Computed values

We ran r2SCAN+rVV10 with HSE06 band edges on Pd(100) on a ZnIn₂Te₄(001) substrate, coincidence cell 2 (remark: this method failed a lab check: a barrier's change between two metals on one substrate) and found that its Schottky barrier height for electrons is 0.948 eV and its Schottky barrier height for holes is 0.499 eV.

When Ag(111) on a Th₃N₄(0001) substrate is calculated with r2SCAN+rVV10 with HSE06 band edges (remark: this method failed a lab check: a barrier's change between two metals on one substrate), the Schottky barrier height for electrons is 0.742 eV and the Schottky barrier height for holes is 1.49 eV.

We ran r2SCAN with HSE06 band edges on the RhSi/CdTe(110) interface (remark: this method failed a lab check: a barrier's change between two contacts on one III–V crystal; this method failed a lab check: a barrier's change between two nitrides or other such compounds on Si or Ge) and found that its Schottky barrier height for electrons is 0.150 eV and its Schottky barrier height for holes is 1.09 eV.

We ran r2SCAN+rVV10 with HSE06 band edges on ScAl₃(100) on an AgCuS(010) substrate (remark: this method failed a lab check: a barrier's change between two metals on one substrate) and found that its Schottky barrier height for electrons is 0.369 eV and its Schottky barrier height for holes is 0.760 eV.

We ran r2SCAN+rVV10 with HSE06 band edges on Fddd TiSi2(010) on F-43m SiC(110) (remark: this method failed a lab check: a barrier's change between two metals on one substrate) and found that its Schottky barrier height for electrons is 0.308 eV and its Schottky barrier height for holes is 1.92 eV.

We ran r2SCAN with HSE06 band edges on IrO2 on Ge(111) (remark: this method failed a lab check: a barrier's change between two nitrides or other such compounds on Si or Ge) and found that its Schottky barrier height for electrons is 0.436 eV and its Schottky barrier height for holes is 0.217 eV.

We ran r2SCAN+rVV10 with HSE06 band edges on Ir(110) on a ZrSe₃(001) substrate (remark: this method failed a lab check: a barrier's change between two metals on one substrate) and found that its Schottky barrier height for electrons is -0.0391 eV and its Schottky barrier height for holes is 0.986 eV.

We ran r2SCAN+rVV10 with HSE06 band edges on TiN(100) on a FeGa₃(001) substrate (remark: this method failed a lab check: a barrier's change between two metals on one substrate) and found that its Schottky barrier height for electrons is 0.302 eV and its Schottky barrier height for holes is 0.619 eV.

When Sb(0001) on a Ca₃SiO(110) substrate is calculated with r2SCAN+rVV10 with HSE06 band edges (remark: this method failed a lab check: a barrier's change between two metals on one substrate), the Schottky barrier height for electrons is 0.849 eV and the Schottky barrier height for holes is -0.296 eV.

We ran r2SCAN+rVV10 with HSE06 band edges on Pd₇Se₂(100) on a PtF₄(010) substrate (remark: this method failed a lab check: a barrier's change between two metals on one substrate) and found that its Schottky barrier height for electrons is 0.991 eV and its Schottky barrier height for holes is 2.31 eV.

We ran r2SCAN+rVV10 with HSE06 band edges on YB₄(100) on a SiGe(110) substrate (remark: this method failed a lab check: a barrier's change between two metals on one substrate) and found that its Schottky barrier height for electrons is 0.747 eV and its Schottky barrier height for holes is 0.261 eV.

We ran r2SCAN+rVV10 with HSE06 band edges on TaN(101̄1) (P6̄m2) on a BaSe₃(101) substrate (remark: this method failed a lab check: a barrier's change between two metals on one substrate) and found that its Schottky barrier height for electrons is 0.695 eV and its Schottky barrier height for holes is 1.16 eV.